DFT results

Q: What does HSE03 give for Cd at the In position (site 3 of 5) in In₅GaP₂Sb₄ [P1, triclinic] (substituted fraction x = 1/10)?
A: The density of states within about 0.4 eV of the Fermi level is 0.162 states/eV per atom.

Task: estimate the HSE06 result for Si substituting for C in Ti3C2As [P63/mmc] (1 in 16).
Answer: density of states within about 0.4 eV of the Fermi level 0.345 states/eV per atom

Q: What does r²SCAN give for a neutral O vacancy (4-fold site) in Na2Li2HfO4 [C2/m] (27-atom cell)?
A: The mean outward shift of the defect site's first shell of neighbours is 0.097 Å and the largest shift of a host atom is 0.116 Å.

Q: What does HSE06 give for the (110) AuIn₆Bi₂ surface [P2/m, monoclinic] (thickness t = 7.6 Å)?
A: The theoretical band gap is 0.00 eV.

Q: What does GGA-PBEsol give for a (110) slab of NbNi₂Sn (≈11 Å thick, Sn → Pb substitution at the outermost Sn sites)?
A: The mean distance to the nearest neighbour is 2.569 Å, the height between the outermost atoms is 9.754 Å and the distance from a replaced site to the nearest atom of the rest of the film is 2.869 Å.

Q: What does rev-vdW-DF2 give for TaW [P4/nmm]?
A: The density of states within about 0.4 eV of the Fermi level is 0.723 states/eV per atom.

Task: estimate the HSE06 result for a neutral Cu vacancy (next to 10 Au and 2 Cu) in Au₁₃Cu₃ [Amm2, orthorhombic] (32 atoms/cell).
Answer: density of states within about 0.4 eV of the Fermi level 0.228 states/eV per atom

Task: estimate the PET-OMat-S+D3(BJ) (machine-learned potential) result for the (11-20) surface of La2FeCoO6 [R-3] (8.2 Å film).
Answer: surface energy 1.31 J/m2

Q: What does r²SCAN give for Hf5CuSb3 [P63/mcm]?
A: The lattice constant a is 8.532 Å and the lattice constant c is 5.725 Å.
Experiment gives Hf5CuSb3 (P63/mcm) a = 8.476, c = 5.724 Å (Hf5Sn3Cu type).

Task: estimate the mBEEF result for neutral N in an interstitial position in NiAu₂Zn [P4/mmm, tetragonal] (32-atom supercell, elemental reference states) (remark: doubtful: it includes the strain energy of another functional's geometry).
Answer: defect formation energy 2.30 eV

Task: estimate the rVV10 result for MgI₂ [P3m1, trigonal].
Answer: energy of formation -1.40 eV/atom
As measured, MgI2 (P-3m1) has a formation enthalpy of -86 kcal/mol, or -1.24 eV/atom (298 K).

Q: What does GGA-PBEsol give for a neutral Li vacancy (11-fold site) in hexagonal Li₃Sb (+2.4% biaxial strain in the (0001) plane, 24-atom supercell)?
A: The mean outward shift of the defect site's first shell of neighbours is -0.071 Å and the largest shift of a host atom is 0.258 Å.

Task: estimate the HSE06 result for the (100) TiRh₅ surface [Cmmm, orthorhombic] (thickness t = 5.7 Å).
Answer: work function 4.62 eV

Task: estimate the r²SCAN result for a neutral As-on-P antisite in In4P2AsSb [P-4m2] (32-atom cell, from the pure elements).
Answer: defect formation energy -0.08 eV

Task: estimate the r2SCAN+rVV10 result for Hf₂CSb [R3̄m, rhombohedral].
Answer: density of states within about 0.2 eV of the Fermi level 0.461 states/eV per atom and mean Fermi velocity 5.568 10⁵ m/s

Q: What does HSE06 give for GaAl7Sb4As4 [Pmm2]?
A: The theoretical band gap is 1.27 eV.

Task: estimate the MS-PBEl result for Ba₂AgO₄ [I4/mmm, tetragonal] (remark: doubtful: it includes the strain energy of another functional's geometry).
Answer: energy of formation -1.58 eV/atom

Q: What does HSEsol give for a neutral Mg-on-La antisite in Mg₄LaCu [P6̄2m, hexagonal] (54 atoms/cell)?
A: The density of states within about 0.4 eV of the Fermi level is 0.490 states/eV per atom.

Task: estimate the r2SCAN-L result for PdFeCl₄ [I4̄, tetragonal].
Answer: largest spin moment on one atom 3.540 μB

Task: estimate the HLE16 result for the (100) surface of Hf2N2Se [Immm] (3.6 Å film).
Answer: theoretical smallest direct gap 2.074 eV

Q: What does r²SCAN give for the (100) surface of ZnP2 [Pna21] (9.2 Å film)?
A: The electron affinity is 3.60 eV.

Q: What does PET-OMat-S (machine-learned potential) give for Bi substituting for Si (site 1 of 2) in MgRh2Zn3Si2 [P3m1] (1 in 8)?
A: The substitution energy is 1.99 eV.

Q: What does GGA-PBEsol give for In₃NP₂ [P3m1, trigonal] (biaxially strained by +0.8% in the (0001) plane ({111} in cubic notation))?
A: The lattice constant a is 3.974 Å and the lattice constant c is 9.707 Å.

Q: What does HSE12s give for MgZrRh [P4/nmm, tetragonal]?
A: The theoretical band gap is 0.00 eV.

Q: What does r²SCAN give for the (100) Ca₂Cu₂Sn surface [C2/c, monoclinic] (thickness t = 14.1 Å)?
A: The density of states within about 0.2 eV of the Fermi level is 0.411 states/eV per atom.

Task: estimate the HSE06 result for Rh at the In position in InSiTe₃ [P3̄1m, trigonal] (substituted fraction x = 1/6) (remark: doubtful: it includes the strain energy of another functional's geometry).
Answer: substitution energy -0.53 eV

Task: estimate the GGA-PBEsol result for CaYCu₂Ge₂ [P3̄m1, trigonal].
Answer: elastic constant C33 65.31 GPa, elastic constant C44 48.36 GPa, Poisson's ratio (Hill average) 0.262, longitudinal speed of sound in a polycrystal 4.674 km/s, transverse speed of sound in a polycrystal 2.654 km/s and elastic Debye temperature 329.1 K

Task: estimate the EV93 result for the (110) RbCrCl₃ surface [C2/c, monoclinic] (thickness t = 12.0 Å) (remark: not the ground state).
Answer: largest spin moment on one atom 3.693 μB

Task: estimate the r2SCAN+SOC result for the (112̄0) Co₂AuCuSn₄ surface [P3̄m1, trigonal] (thickness t = 10.1 Å) (remark: doubtful: it includes the strain energy of another functional's geometry).
Answer: surface energy 1.19 J/m2

Task: estimate the vdW-DF3-opt2 result for the (001) MgIn₂ surface [C2/c, monoclinic] (thickness t = 6.9 Å) (remark: doubtful).
Answer: work function 4.11 eV

Task: estimate the vdW-DF-cx result for Zn at the Rh position in Ti₂Rh [I4/mmm, tetragonal] (substituted fraction x = 1/9) (remark: doubtful: it includes the strain energy of another functional's geometry).
Answer: substitution energy 1.48 eV

Task: estimate the PET-MAD-S 1.6 (machine-learned potential) result for Na₅AuBr₃Cl [Cm, monoclinic].
Answer: shear modulus (Hill average) 12.45 GPa, Young's modulus (Hill average) 31.43 GPa, highest zone-centre vibration of the computed cell 185.7 cm⁻¹, energy of mixing from Na5AuCl4 and Na5AuBr4 in the C2/m structure 2.840 meV/atom, Poisson's ratio (Hill average) 0.262 and longitudinal speed of sound in a polycrystal 3.175 km/s